[HISS+SOC] (001)-oriented orthorhombic Zr₂MoSi₆ surface in C222, 6.7 Å film: density of states within about 0.2 eV of the Fermi energy = 0.343 states/eV per atom